DFT results

- gas-to-solid reaction forming one Mo(s) from MoBr4(g) and 4/3 SiH3CH3(g), with 4/3 SiBr3CH3(g) and 2 H2(g) as by-products: rev-vdW-DF2 (remark: this method missed its lab check, putting depositions too far uphill) reaction energy (electronic) -2.50 eV, reaction free energy at 200 °C with each gas at 1 bar -2.83 eV, reaction free energy at 300 °C with each gas at 1 bar -2.88 eV, reaction free energy at 400 °C with each gas at 1 bar -2.94 eV